{"compound": "4-monolayer-thick WS₂ film stacked as AbA BaB AbA BaB", "system": "site order: bottom to top, uppercase = anion", "method": "rev-vdW-DF2", "remark": "not checked against measurements", "interplanar spacing across the van der Waals gap between layers 1 and 2 from the bottom [angstrom]": 3.056, "interplanar spacing across the van der Waals gap between layers 2 and 3 from the bottom [angstrom]": 3.055, "interplanar spacing across the van der Waals gap between layers 3 and 4 from the bottom [angstrom]": 3.056}